DFT results

Ni8MoV [#83], +1.6% uniaxial strain along [100]
functional: AM05
average DOS within approximately ±0.2 eV of the Fermi level: 1.171 states/eV per atom

In5FeY [#123]
functional: PBEsol
volume per atom: 21.8 A^3/atom